HSE06-D3(BJ)//r2SCAN+rVV10 with a CCSD(T) cluster correction predicts that the etch step (*O)3SiF + HCl(g) → (*O)2SiClF + *OH (HCl breaking the Si-O back bond) on amorphous SiO2 with 1.4 × 10¹⁴ free OH groups/cm² (1.45 nm² slab cell, reaction at the Si with starting bonds of 1.58 Å to F and 1.62, 1.64 and 1.66 Å to O, of which the 1.66 Å one is cleaved) (remark: r2SCAN+rVV10 missed its lab check on barriers; one patch of a glass that a learned potential made; one site of one small amorphous model; the surface is metastable, as it has a lower form) has a ΔE‡ relative to the adsorbed reactants of 1.06 eV, an E(TS) − E(separated reactants) of 0.76 eV and a ΔE‡_rev of 1.87 eV.